Computed values

Crystal  Case  Method  Remark  Layer-9-to-layer-3 segregation energy, beneath-dimer-row position, negative values favour segregation [eV]  Energy of the atom in the fourth layer under a dimer row relative to the ninth layer [eV]
2×1 reconstruction of the clean Ge(001) surface  neutral Pb atom on Ge's site, 1.28 nm² surface cell  HSE06-D3(BJ)//r²SCAN+rVV10  r2SCAN+rVV10 missed its lab check; includes a rearrangement of the surface  -0.13  0.09